Calculated properties

- TaPdPt4 (space group C2/m): DFT (r2SCAN) unscreened plasma energy of free electrons 4.27 eV, least unscreened plasma energy over polarisations 3.71 eV, sunlight absorbed by an opaque piece 39 %, daylight through a 10 nm film 14 %, width of hyperbolic range 0.00 eV, mean interband ε2 from 800 to 2500 nm 42
- Ba2MgZn3Si4 (space group P-4m2): DFT (r2SCAN) unscreened plasma energy of free electrons 4.32 eV, least unscreened plasma energy over polarisations 1.39 eV, lowest plasmon 12.49 eV, sunlight absorbed by an opaque piece 48 %, daylight through a 10 nm film 24 %, width of hyperbolic range 0.33 eV
- Pt2InGe (space group Pmmn): DFT (r2SCAN) unscreened plasma energy of free electrons 6.70 eV, least unscreened plasma energy over polarisations 5.55 eV, lowest plasmon 13.59 eV, plasmonic quality −ε1/ε2 at 633 nm 0.68, sunlight absorbed by an opaque piece 35 %, daylight through a 10 nm film 37 %
- tetragonal Au4 Bi1 Pd3 (space group I4/mmm, No. 139): DFT (r2SCAN) unscreened plasma energy of free electrons 4.80 eV, least unscreened plasma energy over polarisations 4.50 eV, plasmonic quality −ε1/ε2 at 633 nm 0.46, sunlight absorbed by an opaque piece 34 %, daylight through a 10 nm film 23 %, width of hyperbolic range 0.00 eV
- rhombohedral Al2 Au4 Cu1 Zn1 (space group R-3m, No. 166): DFT (r2SCAN) unscreened plasma energy of free electrons 8.80 eV, least unscreened plasma energy over polarisations 8.69 eV, lowest plasmon 15.64 eV, plasmonic quality −ε1/ε2 at 633 nm 0.56, sunlight absorbed by an opaque piece 23 %, daylight through a 10 nm film 21 %
- tetragonal Ir1 Ni1 Pt1 Ta1 (space group I-4m2, No. 119): DFT (r2SCAN) unscreened plasma energy of free electrons 4.69 eV, least unscreened plasma energy over polarisations 4.27 eV, lowest plasmon 15.72 eV, sunlight absorbed by an opaque piece 44 %, daylight through a 10 nm film 20 %, width of hyperbolic range 0.00 eV
- monoclinic Au4 In1 Pd1 (space group C2/m, No. 12): DFT (r2SCAN) unscreened plasma energy of free electrons 6.70 eV, least unscreened plasma energy over polarisations 6.35 eV, plasmonic quality −ε1/ε2 at 633 nm 0.82, sunlight absorbed by an opaque piece 29 %, daylight through a 10 nm film 34 %, width of hyperbolic range 0.00 eV
- tetragonal Au2 Rh1 Zr1 (space group I-4m2, No. 119): DFT (r2SCAN) unscreened plasma energy of free electrons 4.37 eV, least unscreened plasma energy over polarisations 4.10 eV, lowest plasmon 11.34 eV, interband onset 0.73 eV, sunlight absorbed by an opaque piece 47 %, daylight through a 10 nm film 14 %
- trigonal La1 Mg1 P2 Pt2 (space group P-3m1, No. 164): DFT (r2SCAN) unscreened plasma energy of free electrons 4.26 eV, least unscreened plasma energy over polarisations 1.65 eV, lowest plasmon 16.07 eV, sunlight absorbed by an opaque piece 50 %, daylight through a 10 nm film 40 %, width of hyperbolic range 0.00 eV
- tetragonal Ag1 Ir4 Y5 (space group P4/mmm, No. 123): DFT (r2SCAN) unscreened plasma energy of free electrons 3.89 eV, least unscreened plasma energy over polarisations 3.59 eV, lowest plasmon 11.12 eV, plasmonic quality −ε1/ε2 at 633 nm 1.0, sunlight absorbed by an opaque piece 37 %, daylight through a 10 nm film 49 %
- Ag3Al7 (space group P-1): DFT (r2SCAN) unscreened plasma energy of free electrons 8.24 eV, least unscreened plasma energy over polarisations 7.35 eV, lowest plasmon 15.05 eV, plasmonic quality −ε1/ε2 at 633 nm 1.2, sunlight absorbed by an opaque piece 17 %, daylight through a 10 nm film 13 %
- tetragonal Al2 Ni5 Zr1 (space group I4/mmm, No. 139): DFT (r2SCAN) unscreened plasma energy of free electrons 3.52 eV, least unscreened plasma energy over polarisations 2.64 eV, lowest plasmon 17.19 eV, sunlight absorbed by an opaque piece 43 %, daylight through a 10 nm film 16 %, width of hyperbolic range 0.00 eV
- Y2Ni2Ge (space group C2/c): DFT (r2SCAN) unscreened plasma energy of free electrons 2.31 eV, least unscreened plasma energy over polarisations 2.12 eV, lowest plasmon 14.54 eV, plasmonic quality −ε1/ε2 at 633 nm 0.09, sunlight absorbed by an opaque piece 44 %, daylight through a 10 nm film 28 %
- Y2GaSi2 (space group P4/mbm): DFT (r2SCAN) unscreened plasma energy of free electrons 3.94 eV, least unscreened plasma energy over polarisations 3.66 eV, lowest plasmon 14.95 eV, sunlight absorbed by an opaque piece 44 %, daylight through a 10 nm film 17 %, width of hyperbolic range 0.00 eV
- ScHf2NiCu2Al3 (space group Amm2): DFT (r2SCAN) unscreened plasma energy of free electrons 3.33 eV, least unscreened plasma energy over polarisations 2.84 eV, lowest plasmon 15.72 eV, sunlight absorbed by an opaque piece 44 %, daylight through a 10 nm film 24 %, width of hyperbolic range 0.00 eV
- tetragonal Ba1 Ge2 Rh2 (space group I4/mmm, No. 139): DFT (r2SCAN) unscreened plasma energy of free electrons 3.17 eV, least unscreened plasma energy over polarisations 2.73 eV, sunlight absorbed by an opaque piece 50 %, daylight through a 10 nm film 32 %, mean interband ε2 from 800 to 2500 nm 21